{"compound": "Ca3Hf2TiIr3Ga3", "space_group": "Imm2", "method": "HSE", "B0 [GPa]": 133}
{"compound": "AgZnPS2O2", "space_group": "C2", "method": "HSE", "average volume per atom [Å^3/atom]": 18.3}
{"compound": "Sr2Pt3AgGe4", "space_group": "C222", "system": "substitutional aluminum impurity at the germanium site (AlGe) (site 3 of 3), 1 out of 12", "method": "GGA-PBEsol", "average DOS within approximately ±0.4 eV of the Fermi level [states/eV per atom]": 0.458}
{"compound": "RbLiO", "space_group": "Pnma", "method": "WC", "remark": "doubtful: it includes the strain energy of another functional's geometry", "formation energy per atom [eV per atom]": -1.52}
{"compound": "HfZr2SiC4 (11-20)", "space_group": "P3m1", "system": "5.2 Å thick", "method": "HSE", "VBM depth below vacuum [eV]": 3.30}
{"compound": "Na9Ag3Sb4O16", "space_group": "P2", "method": "HSE", "reciprocal of the direction-averaged inverse hole effective mass [m_0]": 2.085}
{"compound": "B2 RhIn", "system": "substitutional lead impurity at the indium site (PbIn), 1 out of 16", "method": "r²SCAN", "energy of substitution [eV]": 1.56}
{"compound": "Ta4Rh3", "space_group": "P6/mmm", "system": "neutral vacant tantalum site (VTa) (15-fold site), Rh-rich limit, 28-atom supercell", "method": "HSE", "remark": "doubtful: it includes the strain energy of another functional's geometry", "defect formation enthalpy ΔHf [eV]": 3.43}
{"compound": "barium disilicide", "space_group": "Pnma", "experimental value": "formation enthalpy = -36.6 kcal/mol, or -0.529 eV/atom (298 K)", "method": "mBEEF", "remark": "doubtful: it includes the strain energy of another functional's geometry", "formation energy per atom [eV per atom]": -0.35}
{"compound": "perovskite manganese titanate (100)", "system": "10.6 Å thick", "method": "r²SCAN", "remark": "not the ground state", "magnetization M [Bohr magnetons per atom]": 1.00}
{"compound": "LuLi2Ag3", "space_group": "P-3m1", "method": "PET-OMAD-S (machine-learned potential)", "formation energy per atom [eV per atom]": -0.17}
{"compound": "Hg5S2Te3", "space_group": "I-4m2", "method": "DFT-LDA", "average volume per atom [Å^3/atom]": 30.0}
{"compound": "Sc2FePt", "space_group": "P4/mmm", "method": "PET-OMat-S (machine-learned potential)", "C44 [GPa]": 50.22, "Poisson's ratio νH in the Hill approximation": 0.326, "vL (polycrystal) [km s⁻¹]": 4.697, "transverse elastic wave velocity in the polycrystal [km s⁻¹]": 2.386, "Debye temperature derived from elastic moduli [K]": 312.9}
{"compound": "ZnCdHgS3", "space_group": "Cc", "method": "vdW-DF3-opt1", "remark": "doubtful: it includes the strain energy of another functional's geometry", "ΔH_mix relative to Cd2HgS3 (Cmc21) and Zn2HgS3 (Cmc21) [meV atom⁻¹]": 0.829}
{"compound": "TiPt3Se8", "space_group": "P-3m1", "system": "neutral selenium on the platinum site (SePt) (site 2 of 2), 36-atom simulation cell", "method": "HSE06+D3(BJ)", "average DOS within approximately ±0.4 eV of the Fermi level [states/eV per atom]": 0.136}
{"compound": "ScTi2Al4", "space_group": "I4/mmm", "system": "substitutional zirconium impurity at the titanium site (ZrTi), 1 out of 8", "method": "GGA-PBEsol", "average DOS within approximately ±0.4 eV of the Fermi level [states/eV per atom]": 0.899}
{"compound": "PdNi2Sn4", "space_group": "R-3m", "method": "GGA-PBEsol", "C33 [GPa]": 193.1, "C44 [GPa]": 62.52, "Poisson's ratio νH in the Hill approximation": 0.310, "vL (polycrystal) [km s⁻¹]": 4.501, "transverse elastic wave velocity in the polycrystal [km s⁻¹]": 2.361, "Debye temperature derived from elastic moduli [K]": 295.7}
{"compound": "MgY2Rh", "space_group": "P4/mmm", "method": "HSE", "average DOS within approximately ±0.4 eV of the Fermi level [states/eV per atom]": 0.590}
{"compound": "Hf2ZrFe6Al3", "space_group": "Immm", "method": "r²SCAN", "remark": "doubtful: the cells may be in different spin or electronic states, so their differences needn't come from the stated change", "magnetization M [Bohr magnetons per atom]": 0.99}
{"compound": "D019 MoIr3", "system": "substitutional lead impurity at the molybdenum site (PbMo), 1 out of 6", "method": "GGA-PBEsol", "energy of substitution [eV]": 2.99}
{"compound": "MnFe2Ni3 (101)", "space_group": "P4/mmm", "system": "4.8 Å thick", "method": "DFT-LDA", "remark": "doubtful: it includes the strain energy of another functional's geometry", "surface energy per unit area [J/m^2]": 3.44}
{"compound": "Ti2TaCu6", "space_group": "P6/mmm", "method": "r²SCAN", "average DOS within approximately ±0.2 eV of the Fermi level [states/eV per atom]": 0.469}
{"compound": "ZrOs3B2", "space_group": "P6/mmm", "method": "GGA-PBEsol", "average volume per atom [Å^3/atom]": 12.7}
{"compound": "La6SbBi2As3", "space_group": "C2", "method": "HSE", "remark": "doubtful: it includes the strain energy of another functional's geometry", "formation energy per atom [eV per atom]": -1.57}
{"compound": "Ti2Mo3S10", "space_group": "Cm", "system": "isolated sheet, layer count 1", "method": "rev-vdW-DF2", "VBM depth below vacuum [eV]": 6.19}
{"compound": "YRu2Ga2B", "space_group": "P4/mmm", "system": "substitutional platinum impurity at the ruthenium site (PtRu), 1 out of 8", "method": "r²SCAN", "average DOS within approximately ±0.4 eV of the Fermi level [states/eV per atom]": 0.327}
{"compound": "Ba8AuIn2", "space_group": "C2/m", "method": "HSE12s", "computed band gap [eV]": 0.00}
{"compound": "AlB2-type niobium diboride", "space_group": "P6/mmm", "system": "substitutional yttrium impurity at the niobium site (YNb), with 6.25% yttrium", "method": "HSE", "average DOS within approximately ±0.4 eV of the Fermi level [states/eV per atom]": 0.265}
{"compound": "Ag2SiSeTe2 (010)", "space_group": "Cmc2_1", "system": "11.1 Å thick", "method": "HSE", "surface energy per unit area [J/m^2]": 0.17}
{"compound": "Zn2SeTe", "space_group": "I-42d", "system": "substitutional bromine impurity at the tellurium site (BrTe), 1 out of 8", "experimental value": "undoped ZnSe0.5Te0.5 (alloy, F-43m): band gap = 2.3 eV", "method": "GGA-PBEsol", "computed width of the largest electronic gap close to EF [eV]": 1.051, "computed highest occupied to lowest unoccupied eigenvalue gap [eV]": 0.000}
{"compound": "Hf5Zn3 (110)", "space_group": "P4/mmm", "system": "9.0 Å thick", "method": "GGA-PBEsol", "surface energy per unit area [J/m^2]": 2.01}
{"compound": "Ga2V2O7 (110)", "space_group": "C2/m", "system": "14.6 Å thick", "method": "HISS", "magnetization M [Bohr magnetons per atom]": 0.18}